[r2SCAN] Ca2ZnAs2 in Cmc21: polaron effective mass m_p* (holes) = 0.49 m₀
[r2SCAN + spin-orbit coupling] VNiRuPt in Pmmm: orbital moment of Ni for a-axis magnetisation = 0.028 μ_B, orbital moment of Ru for a-axis magnetisation = 0.056 μ_B, orbital moment of Pt for a-axis magnetisation = 0.036 μ_B, V orbital moment for magnetization along the b axis = -0.013 μ_B, Ni orbital moment for magnetization along the b axis = 0.026 μ_B